GGA-PBEsol predicts that the (11-20) trigonal CNbV surface [P3m1, No. 156] (6.0 Å film) has an E_surf of 3.42 J/m². HSE predicts that the (001) rock salt muriate of potash surface [Fm-3m, No. 225] (12.5 Å film) has a calculated energy band gap of 6.24 eV. Experimentally, bulk KCl (NaCl type, Fm-3m) has a band gap of 8.5 eV. SCAN gives rhombohedral C4NbTi3 [R-3m, No. 166] a near-Fermi-level density of states (DOS, window half-width ≈ 0.4 eV) of 0.227 states/eV per atom. r²SCAN predicts that MnP-type ruthenium monophosphide has a near-Fermi-level density of states (DOS, window half-width ≈ 0.2 eV) of 0.493 states/eV per atom. r²SCAN gives Ta substituting for Ti in C54 TiGe2 [Fddd] (8.33% Ta) a near-Fermi-level density of states (DOS, window half-width ≈ 0.4 eV) of 0.342 states/eV per atom. r2SCAN+rVV10 gives monoclinic Al3As4B2GaP2 [Cm, No. 8] (remark: doubtful: it includes the strain energy of another functional's geometry) a ΔH_mix relative to GaAl3B2P6 (Cm) and GaAl3B2As6 (Cm) of 5.265 meV per atom. PET-OMat-S (machine-learned potential) gives cubic Al12Ta [Im-3, No. 204] a lowest optical phonon frequency at Γ (imaginary shown as negative) of 118.5 1/cm. LDA gives the (110) B1 scandium(III) nitride surface (9.5 Å film) (remark: doubtful: it includes the strain energy of another functional's geometry) an E_surf of 3.18 J/m².